First-principles data

harmonic transition-state theory on r²SCAN+rVV10//rev-vdW-DF2 predicts that the reaction CH3O* → HCHO* + H* on Mo(111) (remark: the same calculation in rev-vdW-DF2 missed its lab check on barriers) has a log₁₀ of the forward rate constant kf (s⁻¹) at 200 °C of 6.7, a log₁₀ of the forward rate constant kf (s⁻¹) at 300 °C of 7.7, a log₁₀ of the forward rate constant kf (s⁻¹) at 400 °C of 8.3 and a log10 of the reverse rate constant in s⁻¹ at 300 °C, per site at unit coverages of 5.3.